{"formula": "tetragonal InGaSb₂ (100) [zincblende (110)]/orthorhombic ScAlN₂ (100) [wurtzite (11-20)] junction", "xc": "r2SCAN+rVV10", "work of separation W_sep [J/m^2]": 0.892, "shortest nearest-neighbour distance across the interface [angstrom]": 1.96, "dipole potential step across the interface [eV]": 2.56}
{"formula": "tetragonal BaAu₂O₄ (110)/cubic BaSnO₃ (110) junction", "xc": "r2SCAN+rVV10", "work of separation W_sep [J/m^2]": 1.09, "shortest nearest-neighbour distance across the interface [angstrom]": 1.97, "dipole potential step across the interface [eV]": 0.974}
{"formula": "1T-PtTe₂ (0001)/B2 ThTe (110) junction, fit 2", "xc": "r2SCAN+rVV10", "work of separation W_sep [J/m^2]": 1.21, "shortest nearest-neighbour distance across the interface [angstrom]": 3.15, "ΔΦ (PtTe₂ relative to ThTe) [eV]": 1.87}
{"formula": "orthorhombic SrSnO₃ (001)/tetragonal CuInS₂ (110) junction", "xc": "r2SCAN+rVV10", "work of separation W_sep [J/m^2]": 1.29, "shortest nearest-neighbour distance across the interface [angstrom]": 2.17, "dipole potential step across the interface [eV]": -0.488}
{"formula": "hexagonal Pm (0001)/hexagonal BeO (11-20) junction", "xc": "r2SCAN+rVV10", "remark": "this method failed a lab check: work of separation", "work of separation W_sep [J/m^2]": 1.13}
{"formula": "α-Al (111)/hexagonal Co (0001) junction", "xc": "r2SCAN+rVV10", "work of separation W_sep [J/m^2]": 3.59, "shortest nearest-neighbour distance across the interface [angstrom]": 2.28, "ΔΦ (Al relative to Co) [eV]": -0.951}
{"formula": "trirutile-type Bi₂MgO₆ (110)/cubic SrTiO₃ (110) junction", "xc": "r2SCAN+rVV10", "work of separation W_sep [J/m^2]": 1.56, "shortest nearest-neighbour distance across the interface [angstrom]": 2.04, "dipole potential step across the interface [eV]": 1.41}
{"formula": "monoclinic MoO₂ (10-1)/hexagonal CaP (10-10) junction", "xc": "r2SCAN+rVV10", "remark": "this method failed a lab check: work of separation", "work of separation W_sep [J/m^2]": 1.84}
{"formula": "orthorhombic NiGe (011)/orthorhombic SrSn (010) junction", "xc": "r2SCAN+rVV10", "work of separation W_sep [J/m^2]": 1.60, "shortest nearest-neighbour distance across the interface [angstrom]": 2.84, "ΔΦ (NiGe relative to SrSn) [eV]": 2.69}
{"formula": "cubic Mg₃NF₃ (100)/cubic NaBr (100) junction", "xc": "r2SCAN+rVV10", "work of separation W_sep [J/m^2]": 0.749, "shortest nearest-neighbour distance across the interface [angstrom]": 2.61, "dipole potential step across the interface [eV]": -1.15}
{"formula": "monoclinic As₂Te₃ (100)/orthorhombic BaNb₂O₆ (010) junction", "xc": "r2SCAN+rVV10", "work of separation W_sep [J/m^2]": 0.254, "shortest nearest-neighbour distance across the interface [angstrom]": 2.77, "dipole potential step across the interface [eV]": -0.0684}
{"formula": "cubic AuZn (110)/cubic BaS (100) junction, fit 2", "xc": "r2SCAN+rVV10", "remark": "this method failed a lab check: work of separation", "work of separation W_sep [J/m^2]": 0.876}